Simulation summary

Formula  Theory  Remark  Shortest adsorbate-to-substrate Al–Cu bond distance [Å]  Shortest Al(adsorbate)–Al(surface) bond length [Å]  Shortest adsorbate-to-substrate Cl–Al bond distance [Å]  Shortest adsorbate-to-substrate I–Al bond distance [Å]  Length of the longest Al-Cl bond within the adsorbed species [Å]  d(Al–I) in the adsorbate [Å]
AlCl3I adsorbed on Al/Cu-terminated θ-CuAl2(101)  rev-vdW-DF2  some starts fell apart, so it may be short-lived  2.40  3.12  2.33  2.66  2.51  2.92